[PBEsol] CaZnCN (P4/nmm) (remark: without LO-TO splitting): ω_max(Γ) = 1254 1/cm
[TPSS] Ca2Rh3As (R-3m), +1% biaxial strain in the (0001) plane, other dimensions held: DOS near EF (about ±0.2 eV) = 0.535 states/eV per atom